DFT results

Compound, Space group, Method, Bulk modulus B_0 [GPa]
hexagonal SmAgSi, P-62m, r²SCAN, 89
tetragonal MnPd5Ge, P4/mmm, r²SCAN, 158